- NaBaPdH3 (space group P63/mmc, #194): r2SCAN ΔH_f -0.51 eV/atom